Simulation summary

BEEF-vdW gives indium niobate (Cc, No. 9) (remark: doubtful: it includes the strain energy of another functional's geometry) an energy relative to the P2/c order of 53.62 meV/atom.